Simulation summary

We ran HSE06 on r2SCAN geometries on an In atom (bonded to 5 O; 3.54 Å from the defect) at interstitial H (charge +1; as a hydroxyl; nearest metals In at 2.5 Å, In at 2.5 Å, In at 2.8 Å, In at 3.0 Å and In at 3.1 Å) in amorphous indium-gallium oxide (2:1 In:Ga) (remark: such values missed their lab check, which had only other elements; a learned potential made the glass) and found that its quadrupole coupling C_Q of ¹¹⁵In is 260 MHz.
When an In atom (with a share of the trapped electrons; neighbours O at 2.12, 2.26, 2.41, 2.46 and 2.53 Å; nearest metal Ga at 3.24 Å; 1.85 Å from the defect) at an O vacancy (charge 0; the missing O was bonded to 2 In and 1 Ga; nearest metals In at 1.9 Å, In at 2.1 Å, Ga at 2.1 Å, In at 3.4 Å and In at 3.5 Å) in amorphous In-Ga oxide (In:Ga = 3:1) is calculated with r²SCAN (remark: such values missed their lab check, which had only other elements; a learned potential made the glass; it may ionize in a larger cell), the quadrupole coupling C_Q of ¹¹⁵In is -108 MHz and the field-gradient asymmetry η is 0.79.
When an In atom (bonded to 6 O; 3.89 Å from the defect) at interstitial H (charge +1; as a hydroxyl; nearest metals Ga at 2.4 Å, In at 2.5 Å, In at 2.8 Å, In at 2.9 Å and In at 3.0 Å) in amorphous multicomponent oxide with In, Ga and Zn cations in a mole ratio of 3:2:1 is calculated with LAK on r2SCAN geometries (remark: such values missed their lab check, which had only other elements; a learned potential made the glass), the quadrupole coupling C_Q of ¹¹⁵In is -165 MHz.
When an In atom (bonded to 5 O at 2.10 to 2.23 Å) in amorphous indium-zinc oxide (2:1 In:Zn) (defect-free, melt-quenched sample 8) is calculated with HSE06 on r2SCAN geometries (remark: such values missed their lab check, which had only other elements; a learned potential made the glass), the quadrupole coupling C_Q of ¹¹⁵In is 295 MHz.
When an In atom (bonded to 6 O; to 5 O without the defect; 3.38 Å from the defect) at an O vacancy (charge 0; the missing O was bonded to 1 In and 3 Zn; nearest metals Zn at 1.3 Å, Zn at 1.5 Å, Zn at 2.1 Å, In at 2.6 Å and In at 3.4 Å) in amorphous indium-zinc oxide (1:5 In:Zn) is calculated with HSE06 on r2SCAN geometries (remark: such values missed their lab check, which had only other elements; a learned potential made the glass; includes a lasting rearrangement of the glass), the quadrupole coupling C_Q of ¹¹⁵In is -116 MHz.
When an In atom (bonded to 5 O; to 6 O without the defect; 2.50 Å from the defect) at an O vacancy holding one H (charge +1; as H on metal; the missing O was bonded to 2 In and 2 Zn; nearest metals Zn at 2.0 Å, In at 2.1 Å, Zn at 2.1 Å, In at 2.5 Å and Zn at 2.9 Å) in amorphous indium-zinc oxide (1:2 In:Zn) is calculated with LAK on r2SCAN geometries (remark: such values missed their lab check, which had only other elements; a learned potential made the glass), the quadrupole coupling C_Q of ¹¹⁵In is 260 MHz.
When an In atom (bonded to 5 O; 2.69 Å from the defect) at interstitial H (charge +1; as a hydroxyl; nearest metals Zn at 2.4 Å, In at 2.7 Å, In at 2.7 Å, Zn at 2.9 Å and Zn at 3.0 Å) in amorphous multicomponent oxide with In, Ga and Zn cations in a mole ratio of 2:1:3 is calculated with r²SCAN (remark: such values missed their lab check, which had only other elements; a learned potential made the glass), the quadrupole coupling C_Q of ¹¹⁵In is -193 MHz and the field-gradient asymmetry η is 0.74.
When an In atom (neighbours O at 2.14, 2.14, 2.16, 2.18 and 2.34 Å; H at 2.04 Å; nearest metal In at 3.14 Å; 2.04 Å from the defect) at an O vacancy holding one H (charge +1; as H on metal; the missing O was bonded to 4 In; nearest metals In at 2.2 Å, In at 2.3 Å, In at 2.3 Å, In at 2.6 Å and In at 3.9 Å) in amorphous In2O3 is calculated with r²SCAN (remark: such values missed their lab check, which had only other elements; a learned potential made the glass), the quadrupole coupling C_Q of ¹¹⁵In is 111 MHz and the field-gradient asymmetry η is 0.71.
When an In atom (bonded to 5 O; 3.83 Å from the defect) at an O vacancy (charge 0; the missing O was bonded to 1 In and 2 Zn; nearest metals Zn at 1.6 Å, Zn at 1.6 Å, In at 1.8 Å, In at 3.1 Å and In at 3.6 Å) in amorphous indium-zinc oxide (5:1 In:Zn) is calculated with r²SCAN (remark: such values missed their lab check, which had only other elements; a learned potential made the glass; the sign means little, as η is near 1), the quadrupole coupling C_Q of ¹¹⁵In is 150 MHz and the field-gradient asymmetry η is 0.92.
When an In atom (bonded to 6 O at 2.13 to 2.34 Å) in amorphous multicomponent oxide with In, Ga and Zn cations in a mole ratio of 1:1:4 (defect-free, melt-quenched sample 5) is calculated with r²SCAN (remark: such values missed their lab check, which had only other elements; a learned potential made the glass), the quadrupole coupling C_Q of ¹¹⁵In is -107 MHz and the field-gradient asymmetry η is 0.76.
When an In atom (bonded to 6 O; to 5 O without the defect; 2.77 Å from the defect) at an O vacancy (charge +2; the missing O was bonded to 2 Ga; nearest metals Ga at 1.9 Å, Ga at 2.7 Å, Ga at 2.8 Å, In at 2.8 Å and Ga at 3.1 Å) in amorphous indium-gallium oxide (1:2 In:Ga) is calculated with r²SCAN (remark: such values missed their lab check, which had only other elements; a learned potential made the glass), the quadrupole coupling C_Q of ¹¹⁵In is 118 MHz and the field-gradient asymmetry η is 0.75.
We ran HSE06 on r2SCAN geometries on an In atom (bonded to 5 O; 2.14 Å from the defect) at an O vacancy with one H 3.5 Å away (charge -1; as H on metal; the missing O was bonded to 2 In and 1 Ga; the metals nearest to the vacant site are In at 1.7 Å, In at 1.8 Å, In at 2.1 Å, In at 3.0 Å and In at 3.6 Å) in amorphous In-Ga-Zn oxide (In:Ga:Zn = 4:1:1) (remark: such values missed their lab check, which had only other elements; a learned potential made the glass; it may ionize in a larger cell; metals trap two of the electrons, and in HSE06 such forms are almost never as stable as charge +1) and found that its quadrupole coupling C_Q of ¹¹⁵In is -209 MHz.